Computed values

| compound | space group | case | functional | remark | strain along the (0001) plane normal [%] |
|---|---|---|---|---|---|
| rhombohedral GaAlNP | R3m | (0001) in-plane biaxial strain of +0.5% | r2SCAN | - | -0.216 |
| trigonal Rh3Ag2Sb | P-3m1 | (0001) in-plane biaxial strain of +2.4% | r2SCAN | - | -1.494 |
| rhombohedral La2Rh3Ge | R-3m | (0001) in-plane biaxial strain of -4.5% | r2SCAN | - | 4.120 |
| trigonal Sn4TiS4Se6 | P3m1 | (0001) in-plane biaxial strain of +0.75% | r²SCAN+D3(BJ) | - | -0.564 |
| trigonal AgAlS2 | P3m1 | (0001) in-plane biaxial strain of +1.5% | r2SCAN | - | -0.802 |
| rhombohedral LaBiAl2O6 | R3 | (0001) in-plane biaxial strain of +2% | r2SCAN | - | -0.810 |
| SnSi3 | R3m | -0.8% biaxial strain in the (0001) plane | r2SCAN | - | 0.332 |
| Si3Ge7 | R3m | -1% biaxial strain in the (0001) plane | r2SCAN | - | 0.356 |
| trigonal MgZn7O8 | P3m1 | (0001) in-plane biaxial strain of -1.5% | r2SCAN | - | 1.505 |
| 27R-SiC | - | (0001) in-plane biaxial strain of +1.6% | r2SCAN | - | -0.274 |
| trigonal AlSiCN | P3m1 | (0001) in-plane biaxial strain of +1.2% | r2SCAN | - | -0.424 |
| rhombohedral InAlSb2 | R3m | (0001) in-plane biaxial strain of -1.5% | r2SCAN | - | 0.812 |
| Mg3ZnO4 | P3m1 | -0.75% biaxial strain in the (0001) plane | r2SCAN | - | 0.592 |
| trigonal SnPtS2Se2 | P-3m1 | (0001) in-plane biaxial strain of -2% | r²SCAN+D3(BJ) | - | 2.750 |
| trigonal TeP2O6F2 | P-3 | (0001) in-plane biaxial strain of +1% | HSE06+D3 | - | -1.217 |
| trigonal RbAg3Te2 | P-3m1 | (0001) in-plane biaxial strain of +0.8% | r2SCAN | - | -1.273 |
| rhombohedral In3Ga2P4Sb | R3m | (0001) in-plane biaxial strain of +0.8% | r2SCAN | - | -0.401 |
| trigonal Ni2Ga2Sn | P-3m1 | (0001) in-plane biaxial strain of -3% | r2SCAN | - | 2.605 |
| trigonal In4P2AsSb | P3m1 | (0001) in-plane biaxial strain of -1% | r2SCAN | - | 0.545 |
| trigonal Nb2W3Mo4 | P-3m1 | (0001) in-plane biaxial strain of -1% | r2SCAN | - | 1.043 |
| hexagonal SiSn | P-6m2 | (0001) in-plane biaxial strain of -2% | r2SCAN | - | 0.667 |
| rhombohedral FeRh2In | R-3m | (0001) in-plane biaxial strain of +1% | r2SCAN | not the ground state | -0.797 |
| trigonal Al2WO6 | P-31m | (0001) in-plane biaxial strain of -1.2% | r2SCAN | - | 0.915 |
| rhombohedral Ba3Sb2O8 | R-3m | (0001) in-plane biaxial strain of +1.2% | HSE06 | - | -0.756 |
| LuAl2Si2 | P-3m1 | +1.6% biaxial strain in the (0001) plane | r2SCAN | - | -1.147 |
| trigonal GaAl2BP4 | P3m1 | (0001) in-plane biaxial strain of +1.5% | PBEsol | - | -0.587 |
| rhombohedral Y2In2S | R-3m | (0001) in-plane biaxial strain of +1% | r2SCAN | - | -0.667 |
| trigonal CaScCu2Pb2 | P-3m1 | (0001) in-plane biaxial strain of +1.5% | r2SCAN | - | -2.659 |
| MgYAu2Cd2 | P-3m1 | +1.5% biaxial strain in the (0001) plane | r2SCAN | - | -1.191 |
| rhombohedral Mo2CrMn3 | R-3m | (0001) in-plane biaxial strain of +0.5% | r2SCAN | - | -0.490 |
| rhombohedral Na4ZnAs2 | R-3m | (0001) in-plane biaxial strain of -0.8% | HSE06 | - | 0.241 |
| rhombohedral KInCl3 | R3 | (0001) in-plane biaxial strain of -1% | r2SCAN | - | 1.883 |